Computed values

* CaIrSn (P4/nmm), -1.5% biaxial strain in the (001) plane: DFT-r2SCAN volume per atom 22.7 Å3/atom
* BAl6N6As (R3m): DFT-HSE06 ΔE_f -1.01 eV per atom
* L12 NiAu3: DFT-PBEsol (remark: without LO-TO splitting) top zone-centre optical mode 177 1/cm
* Ag2Si (silver silicide) (P4/nmm): DFT (LDA) ΔE_f 0.22 eV per atom
* HfWIn4 (F-43m): HSE03 volume per atom 20.9 Å3/atom
* ErSeF (P4/nmm): SevenNet-0 (machine-learned potential) ΔE_f -2.82 eV per atom
* Ca2HfS4 (calcium hafnium sulfide) (I4/mmm): optPBE-vdW electron band mass 0.27 m₀
* Mn-Pd-Cu compound Mn2Pd3Cu (P4/mmm): DFT-HSE06 (remark: doubtful: it relaxed to a cell whose proportions differ from the given one's by over 8%) net magnetic moment μ 0.00 μ_B/atom
* Zn2SSe (Pmm2): DFT-r2SCAN lattice parameter a 3.910 Å, lattice constant b 3.910 Å, c 16.57 Å, mass density 4.756 g/cm^3, mean nearest-neighbour distance 2.380 Å
* Ta-Nb-Mn compound Ta2Nb2Mn (Fmmm): HISS theoretical band gap 0.00 eV
* Mg2YSbO6 (R-3), lattice parameters set to Mg2BiSbO6 values: DFT-HSE06 theoretical E_g^dir 5.364 eV
* Hf2TiS5Se (Cm), +4.5% axial strain along [100] at fixed cross-section: rVV10 (remark: without LO-TO splitting) top zone-centre optical mode 321 1/cm